[r²SCAN] silicon carbide (P6_3mc), B4 structure, tensile axis ∥ [10-10], uniaxial stress state: initial modulus of elasticity = 512 GPa
[LAK on r2SCAN geometries] amorphous oxide of In and Zn in the atomic ratio 1:1, O atom (bonded to 1 In and 3 Zn; 3.87 Å from the defect) at an O vacancy holding one H (charge -1; as H on metal; the missing O was bonded to 1 In and 3 Zn; nearest metals Zn at 2.2 Å, Zn at 2.2 Å, Zn at 2.2 Å, In at 2.3 Å and Zn at 2.7 Å) (remark: such values missed their lab check; a learned potential made the glass; it may ionize in a larger cell; metals trap two of the electrons, and in HSE06 such forms are almost never as stable as charge +1): NQCC C_Q for ¹⁷O = 1.73 MHz
[HSE06] V_O complex with 2 N replacing 2 neighboring O, near the a-La2O3/a-SiO2 interface, d_int = 1.8 Å (in a-La2O3, from interface #1) (remark: one site in one model; the defect moves or rebonds away from this site): total spin moment in charge state 0 = 0.00 μB
[r2SCAN-D4/SMD//B3LYP-D4] aqueous cleavage of the Ga-O bond of Ga(OH)2(H2O)-OSn(OH)3 (a cluster model of an oxide of In, Ga, Zn or Sn, such as IGZO or ITO) by oxalic acid, with 3 extra explicit water molecules and 1 M etchant, route where the new group first attaches to the metal (remark: this method missed its lab check; the change with temperature is unreliable; the metal has fewer neighbors than in many solids, so may react far more easily than its film; the metal may hold too few waters; ωB97M-V's barriers on metals are below measured ones; forms with a further bridge, which can be much lower, were left out): log10 k (Eyring, per bond, k in s⁻¹, 80 °C, 1 M etchant) = 5.4
[ωB97M-V//ωB97X-D3(BJ)] gaseous Co(NH2)(cod)⁺, cation of: amido(1,5-cyclooctadiene)cobalt: GS spin multiplicity = 4
[DD-RSH-CAM] rhombohedral Bi2Te3 (R-3m), interstitial Pd (remark: a lower state may be missing; a further charge may be stable; this method missed its lab check): only stable charge state q = 0.00 e
[rev-vdW-DF2] Ge(001)-(2×1) slab with the remaining surface sites passivated by hydrogen, band of the rock of BH2 bonded to two Ge (mixed with the twist of BH2 bonded to two Ge; one mode per cell) at the reacting site after the step B2H6(g) → BH3* + BH3(g) (at the two atoms of one dimer (bare Ge and bare Ge)), computational cell 2.6 nm² in area (remark: the product may have lower forms): vibrational frequency in the harmonic approximation = 585 cm-1
[PBEsol on HSE06 geometries] monoclinic hafnium oxide, Ca–Nb complex (Ca_Hf–Nb_Hf), charge 0, spin 1/2, about C1 symmetry, nucleus: Hf with 7 O at 2.04 to 2.22 Å, 2.21 Å from the atom with the most spin (remark: this charge is never the stable one): ∫(ρ↑ − ρ↓) dV over the atom's Voronoi cell = -0.009 electrons
[HSE06] B1 magnesium oxide, Sb interstitial migration, path: the lowest for long-range travel, charge -1 (remark: not checked against measurements): minimum eigenvalue of ΔP_ij = P_ij(saddle) − ⟨P_ij(ground state)⟩, averaged over orientations, P being the elastic dipole tensor (positive for expansion) = -1.8 eV, middle eigenvalue of ΔP = P_saddle − ⟨P_ground state⟩, with ⟨ ⟩ the average over orientations (positive for lattice expansion) = 2.6 eV, largest eigenvalue of ΔP_ij = P_ij(saddle) − ⟨P_ij(ground state)⟩ averaged over orientations (positive for lattice expansion) = 12.6 eV
[RPBE] Al at the Σ3 (111)[1-10] symmetric tilt grain boundary in bcc W, one solute atom per 0.70 nm² (remark: only its sign in r2SCAN was checked against measurements): free-surface minus interface segregation energy per solute atom (Rice-Wang, negative = embrittling), with the most stable site on either fracture surface = -0.91 eV
[rev-vdW-DF2 on r2SCAN+rVV10 geometries] Sc single atom on pristine 1T-phase HfSe2 monolayer, free-standing (remark: the same calculation in r2SCAN+rVV10 missed its lab check; may not be converged): adsorption energy at the most stable site, relative to the isolated atom (positive = bound) = 4.15 eV, transition-state energy relative to the isolated atom, for passage through the sheet = -1.85 eV
[transition-state theory with Eckart tunneling on ωB97M-V//ωB97X-D3(BJ)] gas-phase conversion of Sn(CH3)4 to Sn(CH3O)(CH3)3 via protonolysis by CH3OH with release of CH4 (remark: this method missed its lab check on rates): log10 of the reaction efficiency k/k_coll at 100 °C in the high-pressure limit = -22.7, log10 of the reaction efficiency k/k_coll at 200 °C in the high-pressure limit = -18.9, log10 of the reaction efficiency k/k_coll at 300 °C in the high-pressure limit = -16.4, log10 of the reaction efficiency k/k_coll at 400 °C in the high-pressure limit = -14.6
[HSE06 on r2SCAN geometries] amorphous oxide of In and Zn in the atomic ratio 2:1, In atom (bonded to 6 O; 3.76 Å from the defect) at interstitial H (charge +1; as a hydroxyl; nearest metals In at 2.6 Å, Zn at 2.6 Å, In at 2.7 Å, In at 2.7 Å and In at 3.0 Å) (remark: such values missed their lab check, which had only other elements; a learned potential made the glass; includes a lasting rearrangement of the glass): QCC C_Q for In-115 = -210 MHz
[r²SCAN] HfZrO4 (Pc), Sc on Hf's site next to Y on Hf's site, an ordered alloy, in its lowest form at each charge (remark: not checked against measurements): lowest eigenvalue of the elastic dipole tensor in charge state 0 (positive for lattice expansion) = 9.5 eV, second-largest principal component of the elastic dipole tensor for charge state 0 (positive if the defect expands the lattice) = 17.6 eV, maximum eigenvalue of the elastic dipole tensor P_ij for q = 0 (positive = expansive) = 23.8 eV
[binary-encounter-Bethe (BEB) theory on G0W0 levels//ωB97X-D3(BJ)] gaseous (CF3CO)2O, name: trifluoroacetic anhydride (remark: not checked against measurements): electron-impact ionisation rate coefficient for Maxwellian electrons at kT = 2 eV = 4.7e-17 m³/s, electron-impact ionisation rate coefficient for Maxwellian electrons at kT = 3 eV = 7.1e-16 m³/s, electron-impact ionisation rate coefficient for Maxwellian electrons at kT = 5 eV = 7.9e-15 m³/s, electron-impact ionisation rate coefficient for Maxwellian electrons at kT = 10 eV = 6.5e-14 m³/s
[r2SCAN+rVV10] clean tantalum (110) surface, reaction Cl* + H* → HCl (ligand's removal by adsorbed hydrogen; following HCl → Cl* + H*), slab model with a 1.23 nm² lateral cell (remark: not checked against measurements; no saddle was found): E_act = 3.97 eV
[binary-encounter-Bethe (BEB) theory on G0W0 levels//ωB97X-D3(BJ)] gaseous BiOCl, name: chlorooxobismuth (remark: not checked against measurements): σ_ion (total, electron impact, 100 eV) = 9.44 Å², σ_ion (total, electron impact, 200 eV) = 7.33 Å², σ_ion (total, electron impact, 500 eV) = 4.22 Å², σ_ion (total, electron impact, 1000 eV) = 2.54 Å²
[LDA] sphalerite-structure ZnO:(Li,Al) with 8.33 at.% Li and 8.33 at.% Al relative to all cations, zero stress, one Zn40Li4Al4O48 special quasirandom structure (SQS) (remark: not checked against measurements): ΔE vs. wurtzite (B4) = -6.1 meV per formula unit
[PBEsol on HSE06 geometries] 2H-aluminum nitride, Zr–Zr complex (Zr_Al–Zr_Al), charge -1, spin 1/2, about Cs symmetry, nucleus: Zr with 5 N at 2.10 to 2.79 Å, part of the defect, 2.79 Å from the atom with the most spin: ∫(ρ↑ − ρ↓) dV over the atom's Voronoi cell = 0.192 electrons
[HSE06 on r2SCAN geometries] amorphous In-Ga-Zn-O (In:Ga:Zn = 1:4:1), O vacancy holding one H (charge 0; as H on metal; the missing O was bonded to 2 Ga and 1 Zn; nearest metals Ga at 1.8 Å, Ga at 1.9 Å, Zn at 2.1 Å, Zn at 3.5 Å and In at 3.7 Å) (remark: not checked against measurements; a learned potential made the glass; it may ionize in a larger cell; this form is never the stable one in HSE06): standard deviation of the full EPR spectrum due to In, Ga and H hyperfine splittings = 124.3 mT, residual In, Ga and H hyperfine-induced ESR width without the dominant nucleus (SD of the full spectrum about its centre) = 50.7 mT, spin participation ratio (as a fraction of a cell of about 170 atoms) = 0.029
[HISS] extra Cl atom at an interstitial site near the amorphous HfO2/amorphous In3GaZn2O8 interface, 0.3 Å into the amorphous In3GaZn2O8 from interface 2, bonded to 1 O + 1 Zn at charge +1, bonded to 2 Hf + 1 Zn at charge -1, Fermi level at the VBM of amorphous In3GaZn2O8, against Cl2 molecules (remark: one site in one model; includes a wider rearrangement of the stack; the defect moves or rebonds away from this site; not converged with the cell's size; not checked against measurements): ΔE_f, charge state -1 = 4.27 eV
[HSE06 on r2SCAN geometries] amorphous In-Ga-Zn-O (In:Ga:Zn = 4:1:1), O atom (neighbours Ga at 1.90 Å (which has 4 O), In at 2.23 Å (5 O), In at 2.26 Å (6 O), In at 2.28 Å (6 O); 3.59 Å from the defect) at an O vacancy with one H 4.2 Å away (charge -1; as H on metal; the missing O was bonded to 1 In and 2 Ga; the metals nearest to the vacant site are Zn at 1.7 Å, In at 1.8 Å, In at 2.3 Å, In at 2.4 Å and Ga at 3.5 Å) (remark: such values missed their lab check; a learned potential made the glass; metals trap two of the electrons, and in HSE06 such forms are almost never as stable as charge +1): NQCC C_Q for ¹⁷O = 2.21 MHz, quadrupolar asymmetry parameter η_Q = 0.17
[r²SCAN] amorphous oxide of Ga and Zn in the atomic ratio 1:2, Zn atom (bonded to 4 O; 3.09 Å from the defect) at interstitial H (charge +1; as a hydroxyl; nearest metals Zn at 2.5 Å, Zn at 2.5 Å, Zn at 2.5 Å, Zn at 2.8 Å and Zn at 2.8 Å) (remark: such values missed their lab check; a learned potential made the glass; the sign means little, as η is near 1): nuclear quadrupole coupling constant C_Q of ⁶⁷Zn = 28.3 MHz, quadrupolar asymmetry parameter η_Q = 0.96
[r²SCAN] diffusion of the B interstitial or interstitialcy along the Σ5 (310)[001] symmetric tilt grain boundary in diamond-cubic Si, defect charge state 0 (remark: not checked against measurements; a filled level lies in the conduction band, so the defect's own charge may not be the cell's): minimum migration barrier over directions, relative to the bulk value = 0.51 eV, migration barrier in the easiest direction minus the bulk's, plus the segregation energy = -0.54 eV
[r²SCAN] zinc-blende GaAs (F-43m), Si on As's site next to a vacancy of As, in its lowest form at each charge (remark: the pair may not be bound): relaxation volume for q = -2, E_F at the VBM = -26.3 Å^3, relaxation volume at charge -2, Fermi level at the bottom of the conduction band = -61.8 Å^3, minimum dE_f/dε over defect orientations for biaxial tensile strain in the (001) plane, q = -2, E_F at the VBM = 44 meV/%, (dE_f/dε_∥)_max over orientations, (001) biaxial strain, tension positive, q = -2, E_F = E_VBM = 322 meV/%, dE_f/dε for uniaxial stress ∥ [110] (ε > 0 in tension, q = -2, E_F = E_VBM, min. over orientations) = 14 meV/%, strain coefficient of the formation energy (tension positive) for uniaxial loading along [110] with free lateral relaxation, most positive over orientations, charge -2, Fermi level at E_V = 165 meV/%
[rev-vdW-DF2] an adatom of Au on free-standing monolayer WS2 (2H) under 2% biaxial tension: most stable charge state for E_F at midgap = 0.00 e
[r²SCAN] amorphous oxide of In and Ga in the atomic ratio 2:1, O atom (bonded to 4 In; 3.75 Å from the defect) at interstitial H (charge +1; as a hydroxyl; nearest metals In at 2.5 Å, Ga at 2.6 Å, In at 2.6 Å, Ga at 2.8 Å and In at 2.8 Å) (remark: such values missed their lab check; a learned potential made the glass): NQCC C_Q for ¹⁷O = 1.80 MHz, quadrupolar asymmetry parameter η_Q = 0.86
[HISS] interstitial H near the interface of Si3N4 on Si(001), 1.5 Å into the amorphous Si3N4 from interface 2, bonded to 1 N at charge +1, bonded to 1 Si at charge -1, Fermi level at the VBM of Si, against H2 molecules (remark: one site in one model; not checked against measurements): ΔE_f, charge state +1 = -1.39 eV
[GGA-PBEsol] monoclinic P21/c Hf0.5Zr0.5O2 doped with 12.5% Ti on the cation sites, in-plane lattice fixed to the polar phase's (001) plane at -2% biaxial strain, most stable orientation of this phase, one Hf14Zr14Ti4O64 special quasirandom structure (remark: not checked against measurements): computed band gap (counting any defect levels) = 3.05 eV
[r²SCAN] amorphous oxide of In and Zn in the atomic ratio 5:1, O atom (bonded to 2 In and 1 Zn; 2.96 Å from the defect) at interstitial H (charge -1; as H on metal; nearest metals In at 1.8 Å, Zn at 1.9 Å, In at 2.8 Å, Zn at 2.9 Å and In at 2.9 Å) (remark: such values missed their lab check; a learned potential made the glass; usually not the lowest form at this charge): NQCC C_Q for ¹⁷O = 4.87 MHz, quadrupolar asymmetry parameter η_Q = 0.38
[HSE06 on r2SCAN geometries] amorphous In-Ga-Zn oxide (In:Ga:Zn = 1:3:2), Ga atom (bonded to 4 O; 3.66 Å from the defect) at an O vacancy holding one H (charge +1; as H on metal; the missing O was bonded to 1 Ga and 3 Zn; nearest metals Zn at 1.9 Å, Zn at 1.9 Å, Ga at 2.4 Å, Zn at 3.0 Å and Ga at 3.4 Å) (remark: such values missed their lab check; a learned potential made the glass): ⁷¹Ga quadrupole coupling constant (C_Q) = -20.6 MHz
[HSE06-D3(BJ) on r2SCAN+rVV10 geometries] a bilayer of SnSSe (Se-Sn-S from the bottom) on ZrS2 midway between AbC AcB and AbC BaC stacking, sites lettered from the bottom, anions in capitals, strained to a common lattice (remark: not checked against measurements; sensitive to the layer spacing, which this method didn't relax): total energy minus that of the AbC AcB-stacked structure = 30.16 meV per unit cell